Calculated properties

With PET-OMAD-S (machine-learned potential), we obtain for BaPtAl$_6$ in P4/mmm (remark: without LO-TO splitting) a highest Γ-point phonon frequency of 359 cm⁻¹.
Calculations on Ti$_3$Pd$_5$ in P4/mmm (+1.6% biaxial strain in the (110) plane, other dimensions held) with PET-MAD-S 1.6 (machine-learned potential) (remark: without LO-TO splitting) yield a highest Γ-point phonon frequency of 228 cm⁻¹.